DFT results

PBE0-D3(BJ)/SMD//B3LYP-D4 predicts that Ge-O bond breaking by HF2⁻(aq) in GeO2 modeled as a GeCl3-OGeH3 cluster (plus 3 explicit H2O, etchant conc. 1 M, proceeding associatively) (remark: this method missed its lab check) has a Gibbs energy of the reactant complex relative to the separated reactants (25 °C) of 33.8 kJ/mol, a Gibbs energy of the first intermediate relative to the separated reactants (adduct, 25 °C) of 7.2 kJ/mol, a Gibbs energy of the second transition state relative to the separated reactants (Ge-O forms and H transfer, 25 °C) of 27.5 kJ/mol, a Gibbs energy of the second intermediate relative to the separated reactants (adduct, 25 °C) of 9.6 kJ/mol, a Gibbs energy of the third transition state relative to the separated reactants (2 H transfers, 25 °C) of 11.8 kJ/mol and a Gibbs energy of the third intermediate relative to the separated reactants (adduct, 25 °C) of 7.6 kJ/mol.
PBE0-D3(BJ)//ωB97X-D3(BJ) predicts that OH⁻ formation from TiCl(OH)2 by gas-phase DEA with loss of neutral TiCl(OH) (remark: not checked against measurements) has a thermochemical threshold energy at 0 K of 3.34 eV.
r2SCAN+rVV10 gives an isolated slab with 4 metal-atom layers built from bulk ferroelectric Pca21 Hf0.5Zr0.5O2 in the (101) orientation (polarized along c, alternating planes of hafnium and zirconium, F⁻ attached to the positive face and fluorine substituted for oxygen on the negative face, 1 of each per 37 Å²) (remark: not checked against measurements) a polar displacement in the film's middle as a share of the bulk's (along the bulk's direction) of 113 %, a polar displacement of the cations relative to the anions in the film's middle (in-plane magnitude) of 0.238 Å and a polar displacement of the cations relative to the anions in the film's middle (toward the positive face) of 0.229 Å.
GGA-PBEsol predicts that Mn on Nb's site at the 1/2⟨111⟩ screw dislocation in Nb (Im-3m) (Burgers vector 1/2⟨111⟩, line along ⟨111⟩, one defect per 8.5 Å of line) (remark: the same calculation in r2SCAN missed its lab check in other metals; only the best place tried, as it's hardly bound or is repelled) has a binding energy to the dislocation (positive if they attract) of 0.00 eV.
RPBE//rev-vdW-DF2 predicts that the reaction Mo(N(CH3)2)3(NH2)* → Mo(N(CH3)2)3(NH)* + H* on Mo/N-terminated β-Mo2N(001) (remark: this method puts whole depositions too far uphill) has a reaction energy (each species adsorbed separately) of -0.41 eV.
HISS predicts that interstitial Ir in alpha-Al2O3 (R-3c) (net spin 1 μB at charge +2 and 0 μB at charge +1) (remark: such values missed their lab check) has a vertical emission energy if radiative (electron capture at charge +2) of 2.08 eV, a vertical photoionization energy (electron release from charge +1) of 6.18 eV, a vertical emission energy if radiative (hole capture at charge +1) of 3.27 eV and a vertical photoionization energy (hole release from charge +2) of 7.37 eV.
ωB97M-V//ωB97X-D3(BJ) predicts that the gas-phase dissociation GeMeBr⁺ → GeBr⁺ + CH3 (remark: not checked against measurements) has a dissociation energy at 0 K of 1.28 eV.
B2GP-PLYP-D3(BJ)//ωB97X-D3(BJ) gives the gas-phase DI channel e⁻ + Zn(GeH3)Cl → 2e⁻ + Zn(GeH3)⁺ + Cl (remark: not checked against measurements) a thermochemical threshold energy at 0 K of 11.27 eV.
ωB97M-V//ωB97X-D3(BJ) gives the gas-phase ion-pair formation e⁻ + AlMe2(CH2tBu) → AlMe2⁻ + CH2tBu⁺ (rearranged) + e⁻ (remark: not checked against measurements) a thermochemical threshold energy at 0 K of 8.93 eV.
r²SCAN predicts that an In atom (bonded to 4 O; 3.71 Å from the defect) at interstitial H (charge -1; as H on metal; nearest metals In at 1.8 Å, In at 2.0 Å, In at 3.1 Å, In at 3.4 Å and In at 3.4 Å) in amorphous In2O3 (remark: not checked against measurements; a learned potential made the glass; usually not the lowest form at this charge; includes a lasting rearrangement of the glass; without the cell's charged background, about 0.2 eV higher per unit of positive charge; with the core hole its sign may differ) has an initial-state In 1s binding-energy shift (relative to its element's mean in the defect-free film) of -0.33 eV and an initial-state In 1s binding-energy shift (relative to the same atom without the defect) of -0.07 eV.
r2SCAN+rVV10 predicts that the reaction Ge-H* + SiH2Cl2 → Ge-Cl* + SiH3Cl on H-terminated Ge(100)-(2×1), one H per surface dimer atom (1.28 nm² of surface per supercell) has a Ge-Cl distance at the transition state (a bond that the reaction forms) of 2.73 Å, a Si-H distance at the transition state (a bond that the reaction forms) of 1.54 Å, a Ge-H distance at the transition state (a bond that the reaction breaks) of 1.86 Å, a Si-Cl distance at the transition state (a bond that the reaction breaks) of 2.47 Å, a lower bound on the transition state's imaginary frequency of 129 cm-1 and a zero-point correction to the transition-state energy (relative to the separated reactants) of 0.00 eV.
r2SCAN with HSE06 band edges predicts that the Ru_Zr defect in t-zirconium dioxide (dopant-favourable growth limit, (Δμ_Ru, Δμ_Zr) = (0, -7.57) eV with respect to the elements) (remark: not checked against measurements) has a formation energy with Fermi level at valence band top (charge +4) of -5.08 eV, a formation energy with Fermi level at valence band top (charge +3) of -3.37 eV, a formation energy with Fermi level at valence band top (charge +2) of -2.41 eV, a formation energy with Fermi level at valence band top (charge +1) of -0.89 eV, a formation energy with Fermi level at valence band top (charge 0) of 1.68 eV and a formation energy with Fermi level at valence band top (charge -1) of 4.93 eV.
harmonic transition-state theory on rev-vdW-DF2 predicts that dissociation of adsorbed N(CH3)2 into adsorbed CH3NCH2 and an adsorbed H atom on Al-terminated γ-TiAl(110) (remark: this method missed its lab check on barriers) has a log10 of the forward rate constant in s⁻¹ (200 °C) of 1.8, a log10 of the forward rate constant in s⁻¹ (300 °C) of 3.8, a log10 of the forward rate constant in s⁻¹ (400 °C) of 5.2 and a log10 of the backward rate constant in s⁻¹ (300 °C, per site at unit coverages) of 3.7.
transition-state theory on r2SCAN+rVV10 gives the reaction HfCl4 → HfCl3* + Cl* at a full inhibitor layer of acetylacetone (enol) (bound by Hacac → C5H7O2* + ½ H2; 3.3 per nm²), less one molecule per cell, on bare Mo(110) surface (10 Pa gas pressure, 1.54 nm² cell) (remark: not checked against measurements; the product can fall back, so it assumes a further step that takes 1 s; with estimated vibrations) a log10 of the net rate per site in s⁻¹, ignoring competing reactions (150 °C) of 2.4, a log10 of the net rate per site in s⁻¹, ignoring competing reactions (250 °C) of 1.9 and a log10 of the net rate per site in s⁻¹, ignoring competing reactions (350 °C) of 0.2.
LAK on r2SCAN geometries predicts that an In atom (bonded to 6 O at 2.13 to 2.25 Å) in amorphous InGaZnO_x (In/Ga/Zn molar ratio 3/2/1) (quenched, defect-free, sample ID 1) (remark: such values missed their lab check, which had only other elements; a learned potential made the glass) has a quadrupole coupling C_Q of ¹¹⁵In of 89 MHz.
r²SCAN predicts that a Ga atom (neighbours O at 1.79, 1.80 and 1.89 Å; nearest metal Ga at 2.91 Å; 1.62 Å from the defect) at an O vacancy (charge +1; the missing O was bonded to 2 Ga and 1 Zn; nearest metals Ga at 1.6 Å, Ga at 1.9 Å, Zn at 2.1 Å, Zn at 3.8 Å and Ga at 3.8 Å) in amorphous In-Ga-Zn oxide (In:Ga:Zn = 1:3:2) (remark: a learned potential made the glass; this form is never the stable one in HSE06) has a net s spin on the atom (in its PAW sphere) of 0.032 electrons, a net p spin on the atom (in its PAW sphere) of 0.059 electrons and a net d spin on the atom (in its PAW sphere) of 0.016 electrons.
scalar-relativistic MP2 predicts that the lithium–manganese neutral-atom pair in isolation (pair energy minus the sum of the isolated-atom energies, lowest state found) (remark: not checked against measurements) has an interaction energy (0.7 Å apart) of 65.89 eV, an interaction energy (0.8 Å apart) of 40.19 eV, an interaction energy (0.9 Å apart) of 24.94 eV, an interaction energy (1 Å apart) of 16.17 eV, an interaction energy (1.1 Å apart) of 11.23 eV and an interaction energy (1.2 Å apart) of 7.650 eV.
r2SCAN+rVV10 predicts that a polar o-phase (Pca21) Hf0.5Zr0.5O2 (001) layer between two grounded Ir (001) contacts (8 cation layers thick, ordered alloy, fcc Ir strained to match the film, abrupt interfaces, single domain, polarization relative to cubic fluorite) (remark: not checked against measurements; the electrode is strained by up to 7.4%; an electrode reconstructed) has an out-of-plane zero-field polarization of the structure in the film's middle (counted from cubic fluorite) of 61.9 μC/cm², an electric displacement field in the film's middle of 63.2 μC/cm² and an out-of-plane strain in the film's middle (relative to the bulk at the same in-plane lattice) of -0.4 %.
r²SCAN predicts that an O atom (bonded to 3 Ga; 3.40 Å from the defect) at an O vacancy holding one H (charge +1; as H on metal; the missing O was bonded to 3 Ga; nearest metals Ga at 1.7 Å, Ga at 1.9 Å, Ga at 2.1 Å, Ga at 3.3 Å and Ga at 3.4 Å) in a-Ga2O3 (remark: not checked against measurements; a learned potential made the glass; without the cell's charged background, about 0.2 eV higher per unit of positive charge; with the core hole its sign may differ) has an initial-state O 1s binding-energy shift (relative to its element's mean in the defect-free film) of -0.48 eV and an initial-state O 1s binding-energy shift (relative to the same atom without the defect) of -0.48 eV.
HSE06 on r2SCAN geometries gives a Zn atom (bonded to 4 O at 1.89 to 2.00 Å) in amorphous In-Ga-Zn oxide (In:Ga:Zn = 5:1:6) (defect-free, quenched sample 4) (remark: such values missed their lab check; a learned potential made the glass) a quadrupole coupling C_Q of ⁶⁷Zn of -14.3 MHz.
ωB97M-V//ωB97X-D3(BJ) predicts that the gas-phase dissociation AlCpCl⁺ → AlCp + Cl⁺ (remark: not checked against measurements) has a dissociation energy at 0 K of 9.86 eV.
HISS predicts that As on O's site in monoclinic HfO2 (P21/c) (on the O site with 3 Hf neighbours at a mean 2.08 Å, net spin 1 μB at charge +2 and 0 μB at charge +1, in a metastable form at charge +1) (remark: it has rearranged away from the named sites; one charge is never the lowest (negative U); the host also self-traps holes; such barriers missed their lab check, and real ones can be far lower) has a classical capture barrier from the configuration-coordinate curves (hole capture at charge +1) of 1.54 eV and a Marcus capture barrier (hole capture at charge +1) of 1.33 eV.
r2SCAN+rVV10 gives the reaction Si-O + NH3 → Si-NH2 + H-O of one molecule with one Si-O bond in OH-containing amorphous SiO2 (OH/Si molar ratio 1/6, cell composition Si36O75H6) (TS structure for a 1.61 Å scissile bond chosen as representative, where the attacked silicon has 4 O ligands and the leaving oxygen binds 2 Si at 156° to the bond) (remark: the glass is a bond-switching model) an imaginary wavenumber with the rest of the glass held still of 417 cm-1, a distance from the attacked Si to the leaving O of 2.41 Å, a distance from the attacked Si to the molecule's N of 1.80 Å, a distance from the molecule's N to the transferred H of 1.18 Å and a distance from the leaving O to the transferred H of 1.30 Å.
RPBE on r2SCAN+rVV10 geometries gives single Zn atom on freestanding 1H-WS2 monolayer with an S divacancy formed by removing the top and bottom S atoms of one column (remark: the same calculation in r2SCAN+rVV10 missed its lab check) a binding energy (at its deepest site, against the free atom, positive if bound) of -0.14 eV, an energy relative to the free atom (at the transition state for passing through) of 4.53 eV, an energy relative to an adatom on the pristine sheet (at its deepest site) of 0.02 eV and an energy relative to an adatom on the pristine sheet (at the transition state for passing through) of 4.40 eV.
dielectric-dependent range-separated hybrid r2SCAN gives OH-for-S substitution in a free-standing octahedral (1T) PtS2 monolayer a highest stable charge of 1 e and a lowest stable charge of -1 e.
rev-vdW-DF2 predicts that N2H4(ads) → 2 NH2(ads) on Ir(211) (remark: not checked against measurements) has a reaction energy (each species adsorbed separately) of -2.42 eV.
r²SCAN predicts that Si solute atom at the Σ3 (112) symmetric tilt grain boundary about [1-10] in fcc Al (1 solute atom per 0.78 nm²) (remark: only its sign was checked against measurements) has a Rice-Wang change in the work of separation per solute atom (negative if embrittling) (solute at its most stable site on either fracture surface) of -0.23 eV and a change in the work of separation per area (solute at its most stable site on either fracture surface) of -0.05 J/m².
ωB97M-V//ωB97X-D3(BJ) gives the electron-attachment-induced cleavage of vapor-phase CuCl(N2) into neutral Cu(N2) and the atomic chlorine anion (remark: not checked against measurements; a ligand is only loosely held, with no true bond) a thermochemical threshold energy at 0 K of 1.16 eV.
GGA-PBEsol predicts that the tetragonal (P42/nmc) phase of HfO2 doped with Ca on 3.12% of cation sites, with 1.56% of the O sites vacant for charge compensation (film constrained in plane to the (111) net of the polar phase, biaxially strained by 0%, own lowest-energy orientation, alloy modeled by one Hf31CaO63 SQS) (remark: the same calculation in r2SCAN+rVV10 missed its lab check; the tetragonal cell is distorted, and is tetragonal only on average) has an energy relative to the polar Pca21 film of 49.0 meV per formula unit.
r2SCAN (VASP) gives Sn_Ru at the (111) intrinsic stacking fault in ruthenium (Fm-3m) a relaxation volume (far from the fault) of 6.8 Å³.
PBEsol on rescaled r2SCAN geometries gives the F_i defect in trinickel silicide (Pm-3m) (most favorable position, F surrounded by 1 Si and 3 Ni atoms, with respect to F in gaseous F2) (remark: not checked against measurements) a solution energy (without zero-point energy) of 1.96 eV and a solution energy (with zero-point energy from r2SCAN) of 2.01 eV.
RPBE//r2SCAN+rVV10 predicts that the reaction Zr(CH3)2* + F* + CH4(g) → Zr(CH3)3* + HF(g) at a top Zr atom (originally bonded to 6 F) on β-ZrF4(-111) (1.80 nm² cell) (remark: not checked against measurements) has a reaction energy of the ligand's uptake of 2.87 eV.